First-principles data

At the r2SCAN level, Cu4CoGe2S7 in C2 shows a splitting between the top valence band and the next same-spin band of 0.16 eV.
According to r2SCAN+rVV10, Br2Pd2Se in I41/amd, no. 141 has a closest Pd–Se contact distance of 2.40 angstrom and a closest Pd–Br contact distance of 2.47 angstrom.